First-principles data

[PBEsol] Al2 Ga1 Sb3(11-20) surface in P3m1, trigonal, d_slab = 6.5 Å: mean distance to the nearest neighbour = 2.654 Å, distance between the film's outermost nuclei = 4.883 Å, shortest distance between two atoms = 2.634 Å
[PBE] Nb1 Pt2(001) surface in Immm, orthorhombic, d_slab = 16.9 Å: work function = 5.2 eV
[PBE+D3(BJ)] Cu1 I6 Ni2 in C2/m, monoclinic, nanosheet, 1-layer (remark: not the ground state): mean distance to the nearest neighbour = 2.696 Å, height between the outermost atoms = 3.309 Å, lattice constant a = 3.835 Å, lattice constant b = 20.44 Å
[PBE] Mg1 P4 Rh6 in P-6m2, hexagonal, oxygen at the phosphorus position (9-fold site), substitution level 1/12 (remark: doubtful: it includes the strain energy of another functional's geometry): substitution energy = 2.7 eV
[PBE] FeB-type hafnium monosilicide(100) surface in Pnma, orthorhombic, d_slab = 3.4 Å (remark: doubtful: it includes the strain energy of another functional's geometry): surface energy = 2.5 J/m²
[PBE] SrBr2 (strontium dibromide) in Pnma, orthorhombic, (100) face, d_slab = 5.8 Å: ionization potential = 6.9 eV
[r2SCANh] ZnCd2Hg3S3Te3 in Cm (remark: doubtful: the k-mesh, or the interpolation on it, may be too coarse): theoretical band gap = 0.3 eV
[SevenNet-0 (machine-learned potential)] Ge2 Si3 Sn1 in P3m1, trigonal (remark: without LO-TO splitting): highest zone-center phonon frequency = 406 cm⁻¹
[HSE06@PBE] rhombohedral dibismuth triselenide: theoretical smallest direct gap = 0.494 eV [experimental value: band gap 0.3 eV (298 K)]
[PBE] ordered Ga0.4Al0.6As0.4P0.6 in Cm, monoclinic: volume = 22 Å³ per atom
[BLYP] Cu5 Zn1(10-10) surface in P-3m1, trigonal, d_slab = 6.6 Å: theoretical band gap = 0.0 eV
[PBEsol] Ir1 Ru1(110) surface in P4/mmm, tetragonal, d_slab = 5.7 Å: mean distance to the nearest neighbour = 2.620 Å, distance between the film's outermost nuclei = 3.649 Å, shortest distance between two atoms = 2.614 Å